Computed values

Crystal  Symmetry  System  Method  Remark  Result
TlSe-type In0.5Ga0.5Te  -  -  HSE06  -  calculated lowest direct bandgap 0.23 eV; calculated band gap in the presence of spin-orbit coupling 0.20 eV
NaBa4B10O18ClF2  P21/c  (10-2) surface  r²SCAN  -  surface energy 0.57 J/m2
V9Te8  P1  -  r²SCAN  -  formation energy -0.53 eV per atom
YSc3O6  P2_1/m  -  r²SCAN  -  D_calc 4.61 g/cm3; energy relative to the most stable decomposition products 42 meV/atom; E_coh per atom 7.15 eV per atom
AgCd2InS4  Cm  -  an optimally tuned hybrid (PBE-based)  -  tuned short-range Hartree–Fock exchange fraction 27.7 %; Wannier function spread (tuning orbital) 2.19 Å²
Zr4NbGa3  I4/mcm  -  r²SCAN  -  B0 123 GPa
Y8MoSi7O28  Cm  -  r2SCAN0  -  D_calc 4.17 g/cm3; energy relative to the most stable decomposition products 28 meV/atom
Zn3Se2S  Cc  -  r²SCAN  -  D_calc 4.94 g/cm3; energy relative to the most stable decomposition products 5 meV/atom; E_coh per atom 2.95 eV per atom
SmSI  R-3m  -  HSE06  4f levels left out  calculated bandgap 3.28 eV
ordered W0.5Mo0.5O2  Cmmm  -  r2SCAN+U  -  V/N 11.8 Å³ per atom
ordered BiSe0.5S2.5  Cmcm  (110)-oriented surface  r2SCAN+rVV10  -  VBM depth below vacuum 6.07 eV
NbPdSi  Pnma  -  LDA  -  V/N 14.5 Å³ per atom